Relaxed structures from a DFT study of one N2 molecule in amorphous MgAl2O4

They can include metastable forms, forms that only their symmetry keeps from distorting, and reference structures, such as a clean host or a free molecule. Many lattices were held, and may come from another functional. Learned potentials proposed many of the starting structures, and made any amorphous part.

A cell of the film with one added N2 (30 Al, 15 Mg, 2 N and 60 O atoms), relaxed in r2SCAN+rVV10:
107
Lattice="10.4466 0.2226 -0.0944 0.2246 10.2154 -0.1457 -0.094 -0.1439 10.696" pbc="T T T"
O 6.117 5.147 -0.105
Mg 2.802 6.934 0.149
O 1.63 8.63 0.114
O 0.014 0.718 0.426
Al 6.083 3.474 0.429
Mg 2.443 0.075 0.507
O 10.002 5.999 0.492
O 4.812 7.607 0.629
Al 3.317 3.41 0.748
Mg 0.52 4.2 1.046
Al 6.119 6.523 1.01
O 7.569 7.446 0.983
O 5.632 1.059 1.341
Mg 7.097 9.317 1.3
O 3.05 1.692 1.485
Al 9.025 6.826 1.688
O 7.252 3.234 1.826
O 4.805 3.741 1.809
Al 9.787 1.429 1.875
O 9.827 3.2 1.874
O 8.228 0.597 2.121
O 2.595 6.821 2.127
Mg 1.285 8.307 2.083
O 2.114 4.062 2.162
O 3.047 9.529 2.187
O 9.839 8.177 2.35
Al 4.181 0.534 2.459
Al 6.877 1.656 2.485
Mg 4.253 7.929 2.614
O 5.825 6.307 2.786
O 5.631 9.403 2.765
Al 8.515 3.858 2.943
O 8.635 5.624 2.952
Al 5.261 4.649 3.227
Al 2.483 5.437 3.15
Mg 2.028 2.44 3.261
O 0.482 1.009 3.372
Mg 2.31 9.963 3.985
O 3.472 1.241 4.066
O 6.265 1.477 4.103
Al 7.3 6.219 4.107
O 7.797 7.933 4.082
Al 9.508 8.556 4.087
O 6.734 4.43 4.157
O 3.857 5.021 4.207
O 0.866 8.747 4.154
O 8.762 2.715 4.3
O 1.193 5.811 4.266
Mg 6.872 9.638 4.34
O 3.166 8.108 4.607
Al 9.787 1.346 4.689
O 8.993 10.137 4.872
O 1.739 3.242 5.135
Al 1.49 7.382 5.093
Al 4.834 1.412 5.18
O 5.243 9.919 5.544
Mg 7.182 3.126 5.561
Al 1.058 4.774 5.745
O 10.101 7.724 5.696
Al 4.224 8.557 5.903
O 7.498 6.091 5.965
O 9.821 5.003 6.054
O 0.409 0.976 6.21
O 5.305 2.732 6.208
Mg 4.017 5.469 6.151
O 5.125 7.117 6.206
O 2.065 6.282 6.53
Al 1.585 2.233 6.575
Al 9.092 6.569 6.614
Mg 10.008 9.682 6.688
N 6.731 0.408 7.191
Al 6.577 7 7.167
O 3.107 8.913 7.216
O 8.194 2.972 7.291
O 3.037 1.588 7.355
O 7.953 8.132 7.459
O 1.012 3.592 7.578
Al 9.602 4.091 7.668
N 5.975 0.872 7.872
Mg 4.528 2.803 7.985
O 4.02 4.645 7.961
Al 2.06 7.342 8.078
O 0.699 8.497 8.086
Al 2.837 0.141 8.331
O 9.171 5.778 8.288
O 8.853 0.304 8.629
Al 8.26 2.024 8.81
O 5.994 6.744 8.759
Mg 2.167 4.447 9
O 3.526 7.119 9.037
Al 8.123 9.041 8.975
O 1.217 6.147 9.23
O 1.384 0.471 9.261
O 9.663 2.994 9.26
Al 4.657 5.627 9.353
Al 10 6.611 9.61
Mg 5.024 8.3 9.581
O 4.194 10.147 9.561
Al 0.366 9.255 9.702
O 9.415 8.29 9.888
O 6.697 9.528 9.91
Al 0.535 1.83 9.981
O 6.936 2.084 9.97
O 4.568 2.551 10.086
Al 5.464 0.91 10.233
O 1.613 3.098 10.427
O 3.383 4.919 10.522

A cell of the film with one added N2 (30 Al, 15 Mg, 2 N and 60 O atoms), relaxed in r2SCAN+rVV10:
107
Lattice="10.4466 0.2226 -0.0944 0.2246 10.2154 -0.1457 -0.094 -0.1439 10.696" pbc="T T T"
O 6.131 5.202 -0.117
Mg 2.804 6.972 0.131
O 1.628 8.675 0.112
O 0.045 0.758 0.405
Mg 2.432 0.12 0.506
Al 6.078 3.538 0.451
O 9.929 6.024 0.497
O 4.805 7.678 0.631
Al 3.309 3.453 0.717
Mg 0.533 4.25 0.942
Al 6.107 6.584 0.99
O 7.555 7.507 0.994
Mg 7.093 9.373 1.342
O 5.634 1.154 1.393
O 3.044 1.739 1.482
Al 8.981 6.85 1.723
Al 9.807 1.456 1.846
O 9.845 3.23 1.773
O 4.781 3.791 1.778
O 7.195 3.358 1.963
O 8.227 0.686 2.128
O 2.076 4.108 2.117
O 2.586 6.862 2.104
Mg 1.278 8.342 2.08
O 3.038 9.579 2.189
O 9.829 8.194 2.356
Al 4.167 0.586 2.464
Al 6.877 1.729 2.559
Mg 4.238 7.977 2.615
O 5.816 6.34 2.756
O 5.623 9.473 2.79
Al 8.639 3.891 2.865
O 8.554 5.637 3.002
Al 2.443 5.479 3.12
Al 5.22 4.707 3.186
Mg 2.049 2.499 3.254
O 0.471 1.077 3.364
Mg 2.317 9.992 3.998
O 3.474 1.281 4.07
O 3.794 5.009 4.149
O 7.767 7.984 4.056
Al 9.491 8.602 4.084
O 0.858 8.792 4.15
O 6.277 1.543 4.196
O 1.172 5.858 4.249
Al 7.229 6.282 4.168
O 8.742 2.792 4.261
Mg 6.852 9.678 4.386
O 6.432 4.615 4.46
O 3.165 8.142 4.594
Al 9.772 1.399 4.676
O 8.968 10.194 4.851
O 1.757 3.27 5.135
Al 1.489 7.419 5.096
Al 4.793 1.439 5.23
Mg 7.168 3.128 5.539
O 5.222 9.936 5.592
Al 1.144 4.834 5.747
O 10.064 7.784 5.676
Al 4.241 8.498 5.903
Mg 4.629 5.016 5.974
O 9.884 4.977 6.034
O 7.584 6.194 6.004
O 5.2 7.069 6.128
O 0.374 1.028 6.207
O 5.214 2.854 6.199
Al 1.582 2.256 6.565
O 1.926 6.349 6.558
Al 9.197 6.535 6.57
Mg 9.931 9.695 6.702
N 6.733 0.567 7.179
Al 6.626 7.119 7.164
O 3.125 8.901 7.215
O 3.05 1.578 7.309
O 8.181 3.026 7.301
O 7.88 8.355 7.464
O 1.04 3.592 7.606
Al 9.632 4.116 7.661
N 5.984 0.956 7.914
O 4.092 4.676 7.919
Mg 4.487 2.81 8.032
Al 2.054 7.371 8.065
O 0.682 8.531 8.081
Al 2.846 0.142 8.31
O 9.214 5.834 8.259
O 8.85 0.393 8.671
O 6.011 6.825 8.745
Al 8.252 2.103 8.845
Mg 2.195 4.52 8.959
O 3.528 7.149 9.03
Al 8.108 9.141 9.017
O 1.391 0.502 9.225
O 9.669 3.064 9.272
Al 4.676 5.678 9.304
O 1.216 6.193 9.288
Al 9.985 6.666 9.623
Mg 5.02 8.352 9.581
O 3.97 -0.02 9.707
Al 0.371 9.294 9.69
Al 0.552 1.867 9.935
O 9.404 8.347 9.891
O 6.956 2.161 10.041
O 6.691 9.608 9.969
O 4.571 2.586 10.089
Al 5.461 0.964 10.277
O 1.642 3.128 10.375
O 3.404 4.957 10.485

A cell of the film with one added N2 (30 Al, 15 Mg, 2 N and 60 O atoms), relaxed in r2SCAN+rVV10:
107
Lattice="10.4466 0.2226 -0.0944 0.2246 10.2154 -0.1457 -0.094 -0.1439 10.696" pbc="T T T"
O 6.05 5.152 -0.087
O 1.631 8.635 0.138
Mg 2.756 6.932 0.175
O 10.374 0.898 0.28
Al 6.021 3.469 0.436
O 9.97 5.967 0.444
Mg 2.451 0.083 0.525
O 4.793 7.629 0.657
Al 3.285 3.392 0.768
Mg 0.502 4.192 1.049
Al 6.093 6.531 1.015
O 7.554 7.432 0.963
Mg 7.077 9.289 1.324
O 5.626 1.001 1.356
O 3.051 1.683 1.545
Al 9.025 6.821 1.646
Al 9.762 1.4 1.85
O 7.229 3.174 1.764
O 9.796 3.167 1.802
O 4.78 3.735 1.832
O 8.215 0.549 2.122
Mg 1.311 8.32 2.102
O 2.091 4.043 2.17
O 2.604 6.813 2.151
O 3.048 9.525 2.215
O 9.877 8.149 2.304
Al 4.188 0.508 2.516
Al 6.876 1.615 2.495
Mg 4.246 7.923 2.652
O 5.825 6.287 2.792
O 5.624 9.385 2.841
Al 8.492 3.83 2.878
O 8.637 5.592 2.885
Al 5.265 4.63 3.246
Al 2.49 5.415 3.151
O 0.489 0.983 3.326
Mg 2.058 2.407 3.269
Al 7.325 6.213 4.039
O 7.832 7.931 3.955
Al 9.53 8.537 4.039
Mg 2.308 9.956 4.035
O 6.268 1.444 4.126
O 6.766 4.376 4.121
O 0.881 8.724 4.127
O 3.51 1.175 4.159
O 8.761 2.639 4.184
O 3.859 5 4.222
O 1.208 5.809 4.262
Mg 6.92 9.599 4.385
Al 9.805 1.31 4.656
O 3.196 8.135 4.651
O 9.002 10.11 4.866
O 1.763 3.237 5.114
Al 1.504 7.379 5.092
Al 4.886 1.298 5.293
Mg 7.194 2.945 5.451
Al 1.055 4.758 5.719
O 10.113 7.716 5.67
O 5.408 9.86 5.74
O 7.519 6.179 5.839
O 9.814 4.968 5.989
Al 4.277 8.536 5.959
O 0.493 0.917 6.126
Mg 3.946 5.471 6.162
O 5.103 7.043 6.232
O 5.399 2.587 6.315
Al 1.618 2.205 6.537
O 2.045 6.279 6.53
Al 9.098 6.549 6.561
Mg 9.994 9.646 6.67
O 8.36 2.783 7.081
Al 6.576 6.939 7.167
O 3.115 8.892 7.236
O 3.05 1.568 7.35
O 1.018 3.552 7.544
O 7.956 8.045 7.451
Al 9.633 4.008 7.58
N 6.882 4.881 7.901
Mg 4.51 2.793 8.026
O 3.903 4.643 7.977
Al 2.043 7.335 8.079
O 0.696 8.495 8.085
N 6.342 3.967 8.235
O 9.232 5.716 8.222
Al 2.82 0.131 8.331
O 8.756 0.232 8.472
Al 8.222 1.918 8.651
O 5.911 6.816 8.78
Al 8.077 9.011 8.926
Mg 2.11 4.421 9.011
O 3.478 7.136 9.081
O 9.595 2.929 9.183
O 1.203 6.144 9.229
O 1.369 0.462 9.267
Al 4.564 5.658 9.375
Al 9.977 6.587 9.569
Mg 4.984 8.328 9.599
O 3.962 -0.044 9.697
Al 0.363 9.217 9.716
O 6.881 1.986 9.815
O 9.392 8.27 9.851
O 6.671 9.502 9.886
Al 0.467 1.807 9.963
O 4.536 2.534 10.14
Al 5.471 0.875 10.242
O 1.566 3.059 10.432
O 3.323 4.909 10.545

A cell of the film (30 Al, 15 Mg and 60 O atoms), relaxed in r2SCAN+rVV10:
105
Lattice="10.4466 0.2226 -0.0944 0.2246 10.2154 -0.1457 -0.094 -0.1439 10.696" pbc="T T T"
O 6.004 5.365 -0.007
O 1.646 8.666 -0.029
Mg 2.894 6.959 0.106
O 0.075 0.765 0.293
O 9.991 6.064 0.425
Mg 2.289 0.257 0.488
O 4.777 7.88 0.614
Al 5.823 3.808 0.777
O 7.582 7.577 0.769
Al 3.137 3.464 0.868
Mg 0.419 4.183 0.941
Al 6.007 6.76 1.028
O 5.632 1.211 1.477
O 3.047 1.796 1.558
Al 9.027 6.895 1.627
Mg 7.028 9.513 1.556
Al 9.794 1.498 1.716
O 9.684 3.258 1.717
O 7.101 3.415 1.945
O 4.589 3.975 2.026
Mg 1.295 8.414 1.989
O 2.631 6.908 2.092
O 8.221 0.767 2.166
O 1.938 4.12 2.2
O 9.805 8.283 2.245
O 2.968 9.651 2.202
Al 4.153 0.631 2.527
Al 6.858 1.791 2.643
Mg 4.175 8.101 2.657
Al 8.553 3.96 2.839
O 5.799 6.483 2.787
O 8.547 5.729 2.906
O 5.567 9.5 2.907
Al 2.448 5.522 3.093
O 0.449 1.141 3.255
Mg 2.069 2.495 3.336
Al 5.172 4.893 3.387
O 7.787 8.085 3.947
Al 9.517 8.648 4.024
O 0.867 8.758 4.071
Mg 2.246 10.072 4.083
O 3.484 1.264 4.151
O 8.712 2.831 4.186
O 1.149 5.945 4.184
Al 7.28 6.395 4.171
O 6.253 1.544 4.265
O 3.72 5.145 4.291
O 6.579 4.704 4.404
Mg 6.878 9.775 4.484
Al 9.763 1.443 4.575
O 3.183 8.303 4.765
O 9.02 10.218 4.854
Al 1.551 7.475 5.089
O 1.873 3.317 5.26
Mg 7.102 3.057 5.436
Al 4.653 1.37 5.523
Al 1.284 4.912 5.614
O 10.091 7.791 5.669
O 5.412 9.894 5.8
O 0.604 0.916 5.905
O 7.715 6.405 6.017
Al 4.408 8.448 6.021
O 10.116 4.895 6.119
O 5.249 2.898 6.187
O 5.157 6.878 6.197
Mg 4.392 4.852 6.258
O 2.061 6.328 6.484
Al 9.366 6.433 6.529
Al 1.684 2.149 6.562
Mg 10.262 9.77 6.592
O 3.202 1.312 6.949
O 8.338 2.847 6.984
Al 6.473 6.475 7.3
O 3.469 8.76 7.501
Al 9.584 3.956 7.667
O 0.85 2.979 7.904
O 0.918 8.446 7.945
O 3.63 4.192 8.009
O 5.931 4.991 8.03
Al 2.275 7.272 8.043
Mg 5.322 2.986 8.134
O 9.257 5.771 8.226
Al 3.026 0.17 8.283
O 9.383 0.426 8.42
Al 8.259 1.795 8.437
O 6.676 7.674 8.569
O 6.595 1.603 8.867
Mg 2.046 4.25 9.041
O 3.8 6.835 8.987
O 1.541 0.528 9.141
O 1.35 6.103 9.184
O 9.321 3.002 9.293
Al 4.541 5.219 9.261
Mg 4.939 8.407 9.417
Al 10.145 6.62 9.518
Al 0.365 9.328 9.456
Al 0.426 1.87 9.586
O 4.1 0.105 9.692
O 9.44 8.249 9.652
Al 7.715 8.326 9.793
Al 5.581 0.982 10.254
O 4.875 2.724 10.267
O 6.802 9.68 10.316
O 1.484 3.013 10.467
O 3.292 4.834 10.582

A cell of the film (30 Al, 15 Mg and 60 O atoms), relaxed in r2SCAN+rVV10:
105
Lattice="10.4466 0.2226 -0.0944 0.2246 10.2154 -0.1457 -0.094 -0.1439 10.696" pbc="T T T"
O 6.087 5.153 -0.104
Mg 2.814 6.947 0.168
O 1.657 8.646 0.153
O 10.367 0.914 0.282
Al 6.021 3.478 0.415
Mg 2.492 0.096 0.532
O 9.996 6.021 0.468
O 4.832 7.651 0.636
Al 3.283 3.41 0.77
Al 6.119 6.536 1.005
O 7.572 7.456 0.979
Mg 0.501 4.22 1.065
O 5.634 1.009 1.34
Mg 7.071 9.317 1.296
O 3.058 1.704 1.564
O 7.234 3.184 1.75
Al 9.03 6.838 1.677
O 9.797 3.186 1.819
O 4.786 3.756 1.82
Al 9.769 1.416 1.856
O 8.218 0.573 2.126
Mg 1.318 8.319 2.116
O 2.095 4.071 2.183
O 2.633 6.83 2.15
O 3.073 9.542 2.221
O 9.87 8.169 2.347
Al 4.205 0.535 2.537
Al 6.871 1.633 2.492
Mg 4.277 7.942 2.647
O 5.831 6.312 2.786
O 5.651 9.405 2.845
Al 8.483 3.843 2.887
O 8.635 5.607 2.91
Al 5.259 4.658 3.228
Al 2.496 5.443 3.164
O 0.491 1.013 3.343
Mg 2.068 2.44 3.293
Mg 2.32 9.979 4.026
O 6.249 1.483 4.112
O 6.755 4.398 4.103
Al 7.321 6.203 4.091
O 7.836 7.912 4.074
Al 9.534 8.551 4.083
O 3.516 1.203 4.178
O 8.755 2.688 4.23
O 3.869 5.019 4.228
O 0.886 8.754 4.152
O 1.218 5.846 4.278
Mg 6.931 9.626 4.402
O 3.202 8.17 4.649
Al 9.798 1.347 4.663
O 9.002 10.14 4.864
O 1.762 3.274 5.141
Al 1.521 7.412 5.114
Al 4.904 1.346 5.308
Mg 7.187 3.079 5.512
Al 1.066 4.802 5.747
O 10.124 7.749 5.708
O 5.415 9.904 5.749
O 7.489 6.067 5.937
O 9.833 5.039 6.034
Al 4.28 8.585 5.951
O 0.446 0.985 6.169
Mg 3.993 5.492 6.172
O 5.116 7.099 6.209
O 5.441 2.608 6.357
O 2.078 6.304 6.542
Al 1.602 2.254 6.572
Al 9.076 6.594 6.596
Mg 10.008 9.706 6.68
O 8.221 3.02 7.178
Al 6.572 6.97 7.152
O 3.122 8.924 7.236
O 3.047 1.609 7.367
O 7.943 8.1 7.407
O 1.004 3.604 7.575
Al 9.595 4.107 7.635
Mg 4.573 2.799 8.05
O 4.01 4.63 7.966
Al 2.063 7.365 8.086
O 0.721 8.548 8.098
Al 2.824 0.161 8.335
O 9.16 5.786 8.269
O 8.691 0.33 8.405
Al 8.171 2.023 8.64
O 5.986 6.727 8.747
Al 8.089 9.082 8.878
Mg 2.137 4.452 9.013
O 3.524 7.12 9.051
O 9.592 2.953 9.197
O 1.201 6.177 9.22
O 1.389 0.493 9.296
Al 4.639 5.627 9.348
O 4.195 10.159 9.546
Al 9.974 6.637 9.585
Mg 5.034 8.303 9.552
O 6.787 2.082 9.742
Al 0.4 9.242 9.742
O 9.394 8.338 9.827
O 6.681 9.535 9.855
Al 0.466 1.836 9.973
Al 5.447 0.89 10.23
O 4.493 2.542 10.151
O 1.559 3.093 10.447
O 3.354 4.924 10.529

A cell of the film with one added N2 (30 Al, 15 Mg, 2 N and 60 O atoms), relaxed in r2SCAN+rVV10:
107
Lattice="10.2753 0.0118 -0.1929 0.0118 10.4758 -0.1255 -0.1924 -0.1262 10.6715" pbc="T T T"
Mg 6.156 0.31 0.045
O 3.065 1.424 -0.007
Mg 9.876 3.873 0.135
Al 5.64 7.699 0.143
O 1.712 3.556 0.172
O 8.004 4.614 0.164
O 10.108 1.642 0.369
O 7.191 1.987 0.554
O 3.996 7.855 0.629
Al 1.893 5.268 0.692
O 9.646 8.414 0.715
Al 6.663 3.634 0.803
O 1.77 7.058 0.795
Mg 3.361 10.048 0.801
Al 8.131 9.134 1.222
O 6.872 7.824 1.435
Al 2.364 2.338 1.459
O 5.147 10.319 1.471
O 0.296 5.216 1.688
O 2.031 0.472 2.067
O 2.961 5.241 2.121
Al 3.314 7.028 2.075
Mg 0.334 7.238 2.081
O 3.844 2.79 2.252
O 7.794 10.261 2.448
Mg 0.115 1.117 2.458
O 6.379 4.2 2.497
O 1.114 2.809 2.753
Al 4.44 4.386 2.882
O 4.841 6.415 2.907
O 2.311 8.151 3.046
Al 6.081 -0.016 3.081
Al 6.232 7.43 3.109
Al 0.613 4.415 3.217
Al 1.945 9.858 3.329
N 8.762 1.9 3.351
O 0.276 10.222 3.732
Al 7.513 4.668 3.828
O 10.168 7.311 3.753
O 9.306 4.545 3.929
O 5.933 8.937 3.905
Mg 3.629 1.843 4.031
O 5.629 1.355 4.081
O 7.39 6.465 4.108
N 8.189 1.991 4.297
O 3.054 0.029 4.594
O 4.31 3.739 4.587
O 1.453 5.097 4.681
Mg 1.709 7.23 4.789
Al 8.893 7.11 4.873
Al 10.016 9.626 5.077
O 6.815 4.049 5.307
Al 5.746 2.583 5.363
O 8.523 8.729 5.41
O 3.46 7.749 5.605
Mg 6.529 8.997 5.745
Al 0.043 4.68 5.774
O 1.905 2.445 5.929
Mg 2.944 4.337 5.926
Al 3.215 9.532 5.902
O 1.183 8.822 5.956
O 9.742 0.54 6.33
O 9.541 3.311 6.3
O 9.498 6.154 6.293
O 4.443 1.936 6.538
O 6.865 1.716 6.593
Mg 6.263 5.407 6.58
Al 0.38 2.029 6.729
O 4.863 9.75 6.686
Al 4.209 7.09 7.008
O 6.041 7.379 7.007
O 4.326 5.345 7.068
Al 2.846 1.821 7.313
O 1.337 4.864 7.275
Al 5.621 0.79 7.371
Mg 7.967 3.093 7.405
O 2.578 0.044 7.516
O 7.216 9.788 7.566
Al 8.699 0.224 7.746
Mg 1.307 8.992 7.923
O 7.227 4.717 8.057
Al 0.094 5.893 8.084
O 3.255 7.743 8.32
O 1.07 2.094 8.369
Al 6.741 8.291 8.387
O 3.259 3.141 8.552
O 9.91 9.797 8.635
O 8.457 1.663 8.718
Mg 3.901 9.618 8.669
O 0.55 7.375 8.938
Al 1.548 3.861 8.964
O 5.02 0.938 9.083
Mg 4.35 4.911 9.08
O 8.08 7.309 9.11
O -0.147 4.673 9.317
Al 7.387 5.586 9.524
Al 9.504 8.337 9.62
O 5.563 8.847 9.588
O 2.527 5.471 9.725
O 5.739 6.175 9.833
Mg 1.05 0.697 9.869
Al 4.087 2.26 9.863
Al 2.342 7.403 9.899
O 2.154 9.315 9.873
Al 8.355 1.156 10.388
O 7.83 9.934 10.361
O 5.012 3.586 10.487

A cell of the film with one added N2 (30 Al, 15 Mg, 2 N and 60 O atoms), relaxed in r2SCAN+rVV10:
107
Lattice="10.2753 0.0118 -0.1929 0.0118 10.4758 -0.1255 -0.1924 -0.1262 10.6715" pbc="T T T"
Mg 6.363 0.332 -0.117
O 3.029 1.421 -0.064
O 8.007 4.708 0.095
O 1.639 3.51 0.215
Mg 9.838 4.087 0.223
Al 5.756 7.711 0.183
O 7.435 2.015 0.401
O 0.059 1.474 0.662
Al 6.762 3.623 0.737
O 4.117 7.889 0.696
O 9.737 8.304 0.742
Al 2.054 5.147 0.802
Mg 3.545 10.013 0.766
O 1.911 6.952 0.878
Al 8.284 9.132 1.245
Al 1.748 1.966 1.281
O 5.396 10.368 1.358
O 6.967 7.881 1.524
O 0.446 5.172 1.845
N 4.988 2.27 1.903
O 2.184 0.34 1.998
O 3.345 5.16 2.008
Al 3.373 7.051 2.085
N 3.91 2.384 2.187
Mg 0.444 7.207 2.183
O 6.414 4.332 2.421
O 8.055 10.425 2.37
Mg 9.583 1.262 2.655
O 8.997 3.137 2.819
O 1.299 2.686 2.918
Al 6.308 0.097 2.998
Al 4.742 4.796 3.073
O 4.859 6.614 3.096
O 2.304 8.122 3.071
Al 6.317 7.552 3.239
Al 0.29 4.169 3.298
Al 1.917 9.872 3.281
Al 7.779 4.119 3.682
O 0.288 10.334 3.742
O 6.013 1.532 3.878
O 10.147 7.625 3.853
O 6.078 9.141 3.873
Mg 2.803 2.064 4.174
O 9.216 5.134 4.191
O 4.205 3.703 4.406
O 7.168 6.694 4.518
O 3.006 0.09 4.584
O 1.409 5.033 4.673
Mg 1.737 7.217 4.805
Al 8.886 6.981 4.912
Al 10.069 9.458 4.987
O 6.802 3.959 5.136
Al 5.732 2.522 5.268
O 3.522 7.721 5.578
O 8.605 8.674 5.592
Mg 6.612 8.893 5.729
O 1.925 2.45 5.908
Mg 2.957 4.392 5.922
Al 0.08 4.788 5.881
O 1.318 8.836 5.939
Al 3.208 9.523 5.856
O 9.815 0.496 6.235
O 9.562 3.317 6.172
Mg 6.434 5.497 6.307
O 6.891 1.696 6.517
O 4.458 1.906 6.462
O 9.612 6.254 6.454
O 4.865 9.724 6.646
Al 0.368 2.011 6.675
O 4.421 5.31 6.954
Al 4.279 7.054 6.978
O 6.067 7.386 7.059
Al 5.669 0.749 7.308
Al 2.878 1.812 7.288
Mg 7.992 3.064 7.347
O 1.385 4.861 7.321
O 2.594 0.044 7.582
Al 8.783 0.129 7.626
O 7.212 9.83 7.587
O 7.242 4.739 7.924
Mg 1.395 8.82 7.89
Al 0.163 5.904 8.183
O 1.101 2.104 8.301
O 3.299 7.645 8.308
Al 6.803 8.296 8.379
O 3.287 3.126 8.517
O 10.013 9.724 8.549
O 8.634 1.594 8.624
Mg 3.987 9.543 8.623
O 5.051 0.912 9.029
Al 1.556 3.826 8.993
Mg 4.42 4.883 9.011
O 0.637 7.342 9.067
O 8.135 7.312 9.091
O -0.143 4.634 9.322
Al 7.39 5.602 9.404
Mg 1.274 0.514 9.553
Al 9.536 8.356 9.649
O 5.66 8.848 9.607
Al 4.098 2.216 9.805
O 2.582 5.383 9.763
O 5.766 6.183 9.837
Al 2.408 7.333 9.936
O 2.293 9.236 9.861
Al 8.62 1.122 10.31
O 8.049 9.884 10.331
O 5.092 3.503 10.417

A cell of the film with one added N2 (30 Al, 15 Mg, 2 N and 60 O atoms), relaxed in r2SCAN+rVV10:
107
Lattice="10.2753 0.0118 -0.1929 0.0118 10.4758 -0.1255 -0.1924 -0.1262 10.6715" pbc="T T T"
O 7.99 10.378 -0.243
Mg 6.095 0.153 -0.065
O 3.098 1.397 0.029
O 1.581 3.499 0.223
Mg 9.658 4.154 0.223
O 8.008 5.257 0.318
Al 5.575 7.736 0.441
O 3.823 7.986 0.393
O 0.141 1.259 0.581
O 8.117 2.762 0.647
O 9.745 8.547 0.655
Al 6.844 4.018 0.782
Al 1.965 5.16 0.774
O 1.747 6.952 0.77
Mg 3.346 9.994 0.773
N 5.632 1.757 1.196
Al 8.267 9.341 1.165
Al 1.815 2.042 1.448
O 7.164 8.002 1.401
O 5.269 10.01 1.506
O 0.388 5.196 1.803
Al 3.309 7.122 1.909
O 2.024 0.298 2.06
N 5.285 2.337 2.097
O 3.247 5.291 2.061
Mg 0.32 7.238 2.068
O 5.055 7.03 2.215
O 7.953 0.087 2.534
Mg 9.766 1.017 2.486
O 3.094 2.714 2.524
O 6.301 4.408 2.488
O 0.534 2.61 2.777
Al 4.253 4.016 2.847
Al 6.459 7.558 3.009
O 2.246 8.062 3.01
Al 6.211 -0.03 3.112
Al 0.414 4.26 3.261
Al 1.867 9.781 3.306
O 10.117 7.26 3.761
O 0.208 10.13 3.776
Al 7.41 4.679 3.867
O 6.221 8.985 3.945
O 9.17 4.51 3.981
O 5.658 1.307 4.093
O 7.33 6.47 4.153
Mg 3.296 1.799 4.328
O 2.999 10.379 4.477
O 4.293 3.648 4.593
O 1.383 4.95 4.652
Mg 1.697 7.133 4.727
Al 8.875 7.041 4.914
Al 10.022 9.535 5.135
O 6.772 4.006 5.343
Al 5.72 2.529 5.378
O 3.487 7.633 5.526
O 8.553 8.638 5.54
Al -0.003 4.609 5.789
Mg 6.556 8.918 5.806
O 1.929 2.352 5.906
O 1.213 8.715 5.947
Al 3.171 9.418 5.9
Mg 2.911 4.308 5.959
O 9.737 0.479 6.327
O 9.522 3.224 6.282
O 9.46 6.067 6.318
O 4.411 1.851 6.518
O 6.859 1.698 6.597
Mg 6.263 5.364 6.632
Al 0.376 1.959 6.711
O 4.832 9.665 6.677
Al 4.196 7.031 6.981
O 6.027 7.336 7.046
O 4.325 5.288 7.071
O 1.322 4.79 7.264
Al 5.623 0.713 7.355
Al 2.837 1.766 7.369
Mg 7.964 3.099 7.438
O 2.554 -0.015 7.505
O 7.139 9.821 7.598
Al 8.671 0.201 7.745
Mg 1.296 8.902 7.892
Al 0.085 5.805 8.081
O 7.201 4.728 8.161
O 3.179 7.688 8.235
O 1.108 2.04 8.336
Al 6.66 8.308 8.422
O 3.269 3.102 8.592
O 9.869 9.715 8.553
O 8.558 1.675 8.689
Mg 3.856 9.534 8.667
O 0.553 7.283 8.917
Al 1.513 3.787 9.035
O 5.021 0.921 9.058
O 10.072 4.605 9.1
Mg 4.362 4.924 9.11
O 8.068 7.421 9.071
Al 7.295 5.814 9.504
Al 9.576 8.293 9.574
O 5.527 8.821 9.64
O 2.513 5.369 9.743
Mg 1.125 0.558 9.756
O 2.072 9.286 9.78
Al 4.128 2.249 9.894
O 5.644 6.297 9.891
Al 2.31 7.347 9.858
Al 8.618 1.325 10.396
O 5.188 3.582 10.428
